Calculated properties

Q: What does RPBE on r²SCAN geometries give for Au dissolved in hafnium nitride (HfN) [Fm-3m] (chemical potentials bounded by the elemental phases or spontaneous vacancy formation, competing compounds not considered) (remark: the same calculation in r2SCAN missed its lab check)?
A: The equilibrium activation energy Q for diffusion via Hf vacancies in the Hf-rich limit, measured from its lowest-energy site is 4.33 eV, the activation energy for N-vacancy-mediated diffusion at equilibrium under Hf-rich conditions, referenced to the most stable site is 3.09 eV, the activation energy for Hf-vacancy-mediated diffusion at equilibrium under N-rich conditions, referenced to the most stable site is 2.92 eV and the equilibrium activation energy Q for diffusion via N vacancies in the N-rich limit, measured from its lowest-energy site is 4.74 eV.